Calculated properties

## B2 MgRh
PBEsol results
crystallographic density Dx: 7.205 g/cm3
mean nearest-neighbor separation: 2.670 angstrom
cell parameter a: 3.084 angstrom
mean distance between the magnesium site and the 8 closest atoms: 2.670 angstrom
observed: a = 3.099 Å (CsCl type, 298 K)